With PBE, we obtain for VMnB₄ (No. 47) a formation energy of -0.47 eV per atom. With AM05, we obtain for Ga6Sb5As (P3m1) (remark: doubtful: it includes the strain energy of another functional's geometry) a formation energy of -0.16 eV per atom.